formula, space group, system, functional, result
NbMo2Ge2Si4, Fmm2, -, DFT (r2SCAN), density ρ 6.983 g cm⁻³; mean NN distance 2.637 angstrom; lattice constant a 4.626 angstrom; length of lattice vector b 8.051 angstrom; c-axis length 13.85 angstrom; mean distance between the molybdenum site and the 10 closest atoms 2.670 angstrom
rhombohedral NiGaSi2O6, "R3, #146", R3 order with 50% unlike pairs, DFT (r2SCAN), density ρ 4.574 g cm⁻³; mean NN distance 1.786 angstrom; lattice constant a 4.760 angstrom; c-axis length 31.15 angstrom
tetragonal ZrSnS4, "P-4m2, #115", -, DFT (r2SCAN), density ρ 3.933 g cm⁻³; mean NN distance 2.561 angstrom; lattice constant a 7.373 angstrom; c-axis length 10.51 angstrom; mean distance between the zirconium site and the 6 closest atoms 2.577 angstrom
orthorhombic CoPd, "Pnma, #62", -, DFT (r2SCAN), density ρ 10.47 g cm⁻³; mean NN distance 2.566 angstrom; lattice constant a 4.565 angstrom; length of lattice vector b 4.282 angstrom; c-axis length 5.365 angstrom; mean distance between the palladium site and the 12 closest atoms 2.652 angstrom
monoclinic SrGaP2O8, "C2/m, #12", -, DFT (r2SCAN), "density ρ 3.794 g cm⁻³; mean NN distance 1.650 angstrom; lattice constant a 7.983 angstrom; length of lattice vector b 5.174 angstrom; c-axis length 7.372 angstrom; ∠(a, c) of the conventional cell 93.22 degrees"
orthorhombic CsLaCdS3, "Cmcm, #63", -, hybrid DFT (HSE06), density ρ 4.189 g cm⁻³; mean NN distance 2.766 angstrom; lattice constant a 4.328 angstrom; length of lattice vector b 15.62 angstrom; c-axis length 11.27 angstrom
V2NiAs, P21/m, -, DFT (r2SCAN), "density ρ 7.424 g cm⁻³; mean NN distance 2.367 angstrom; lattice constant a 5.067 angstrom; length of lattice vector b 3.504 angstrom; c-axis length 6.225 angstrom; ∠(a, c) of the conventional cell 107.6 degrees"
monoclinic AlCo2Cu5, "C2/m, #12", -, DFT-PBEsol, "density ρ 8.477 g cm⁻³; mean NN distance 2.486 angstrom; lattice constant a 7.997 angstrom; length of lattice vector b 3.566 angstrom; c-axis length 7.092 angstrom; ∠(a, c) of the conventional cell 116.3 degrees"
rhombohedral Hf3Ge2SiN8, "R3m, #160", -, DFT (r2SCAN), density ρ 8.572 g cm⁻³; mean NN distance 1.925 angstrom; lattice constant a 6.119 angstrom; c-axis length 14.71 angstrom; mean distance between the hafnium site and the 6 closest atoms 2.158 angstrom
Re3MoO12, Pmmm, -, DFT (r2SCAN), density ρ 6.553 g cm⁻³; mean NN distance 1.874 angstrom; lattice constant a 3.768 angstrom; length of lattice vector b 5.335 angstrom; c-axis length 10.67 angstrom; mean distance between the rhenium site and the 6 closest atoms 1.880 angstrom
tetragonal Nb3Pd4, "I4/mmm, #139", -, DFT (r2SCAN), density ρ 10.25 g cm⁻³; mean NN distance 2.723 angstrom; lattice constant a 3.335 angstrom; c-axis length 20.51 angstrom; mean first-shell distance at the Pd site 2.885 angstrom
monoclinic CuAgAsO3, "Pc, #7", -, DFT-PBEsol, "density ρ 6.593 g cm⁻³; mean NN distance 1.888 angstrom; lattice constant a 5.854 angstrom; length of lattice vector b 5.899 angstrom; c-axis length 9.749 angstrom; ∠(a, c) of the conventional cell 118.3 degrees"
hexagonal IrNi3Si2, "P-6m2, #187", -, DFT (r2SCAN), density ρ 10.02 g cm⁻³; mean NN distance 2.336 angstrom; lattice constant a 3.988 angstrom; c-axis length 5.108 angstrom; mean distance between the iridium site and the 11 closest atoms 2.549 angstrom
cubic HfMn4Zn, "F-43m, #216", -, DFT (r2SCAN), density ρ 10.09 g cm⁻³; mean NN distance 2.505 angstrom; lattice constant a 6.732 angstrom; mean distance between the manganese site and the 6 closest atoms 2.380 angstrom
Zr4Pt2NiPd, P1, P1 order with 56% unlike pairs, DFT (r2SCAN), density ρ 10.33 g cm⁻³; mean NN distance 2.733 angstrom; lattice constant a 6.893 angstrom; length of lattice vector b 7.693 angstrom; c-axis length 9.391 angstrom
tetragonal Zn2Cd2S2TeSe, "P4/mmm, #123", -, DFT (r2SCAN), density ρ 6.101 g cm⁻³; mean NN distance 2.690 angstrom; lattice constant a 5.628 angstrom; c-axis length 5.380 angstrom; mean distance between the zinc site and the 6 closest atoms 2.773 angstrom